First-principles data

Within r2SCAN, CdGeN<sub>2</sub> (I-42d) is found to have a ΔE<sub>f</sub> of -0.10 eV/atom. Within r2SCAN, Cr<sub>2</sub>PbCaO<sub>6</sub> (Imm2) is found to have a ΔE<sub>f</sub> of -2.21 eV/atom. MgNi4Cu (F-43m) was studied in PBEsol, where its ΔE<sub>f</sub> equals -0.03 eV/atom. Within r2SCAN, CdBeTe2 (Pna21) is found to have a ΔE<sub>f</sub> of -0.49 eV/atom. WTl<sub>2</sub>Cl<sub>6</sub> (P4/mnc) was studied in r2SCAN+U+rVV10, where its ΔE<sub>f</sub> equals -1.17 eV/atom. Within r2SCAN+U, TcCrBa<sub>2</sub>O<sub>6</sub> (P6<sub>3</sub>mc) is found to have a ΔE<sub>f</sub> of -2.59 eV/atom. Within r2SCAN, TiLiOF<sub>3</sub> (P1) is found to have a ΔE<sub>f</sub> of -3.42 eV/atom. Within r2SCAN, VMnK<sub>2</sub>F<sub>6</sub> (Fm-3m) is found to have a ΔE<sub>f</sub> of -3.05 eV/atom. Within r2SCAN, AuLi<sub>2</sub>F<sub>5</sub> (P-1) is found to have a ΔE<sub>f</sub> of -2.15 eV/atom. Within r2SCAN+rVV10, Cd<sub>2</sub>Cs<sub>3</sub>F<sub>7</sub> (P4/mmm) is found to have a ΔE<sub>f</sub> of -2.81 eV/atom. Within r2SCAN+U+rVV10, TcMnLiBr<sub>6</sub> (P312) is found to have a ΔE<sub>f</sub> of -1.02 eV/atom. Cr<sub>3</sub>InCa<sub>2</sub>O<sub>8</sub> (R-3m) was studied in r2SCAN+U, where its ΔE<sub>f</sub> equals -2.54 eV/atom. ZnYCsTe<sub>3</sub> (R3m) was studied in r2SCAN, where its ΔE<sub>f</sub> equals -1.26 eV/atom. Within r2SCAN, Ta<sub>3</sub>Li<sub>9</sub>N<sub>8</sub> (P-3m1) is found to have a ΔE<sub>f</sub> of -1.01 eV/atom. CoK<sub>2</sub>As<sub>2</sub> (Cmcm) was studied in r2SCAN+rVV10, where its ΔE<sub>f</sub> equals -0.30 eV/atom. Mn(OH)<sub>3</sub>·H<sub>2</sub>O (Pc) was studied in r2SCAN+rVV10, where its ΔE<sub>f</sub> equals -1.30 eV/atom. Ti3Sb (Cmcm) was studied in PBE, where its ΔE<sub>f</sub> equals -0.37 eV/atom. Within r2SCAN, InBa<sub>3</sub>TlO<sub>5</sub>Cl<sub>2</sub> (I4mm) is found to have a ΔE<sub>f</sub> of -2.29 eV/atom. Within r2SCAN+U+rVV10, CoICl (I2<sub>1</sub>2<sub>1</sub>2<sub>1</sub>) is found to have a ΔE<sub>f</sub> of -0.62 eV/atom. Within PBE, hexagonal MnCoGe (P63/mmc) is found to have a ΔE<sub>f</sub> of -0.16 eV/atom. Within r2SCAN, CdBiS<sub>2</sub>Cl (Pnma) is found to have a ΔE<sub>f</sub> of -0.81 eV/atom. Ba<sub>3</sub>Co<sub>2</sub>O<sub>8</sub> (P2/m) was studied in r2SCAN+U, where its ΔE<sub>f</sub> equals -1.96 eV/atom. Within r2SCAN+rVV10, ZnTmCsTe<sub>3</sub> (Cmcm) is found to have a ΔE<sub>f</sub> of -1.29 eV/atom. Within r2SCAN, LuTlS<sub>2</sub> (P-3m1) is found to have a ΔE<sub>f</sub> of -1.65 eV/atom.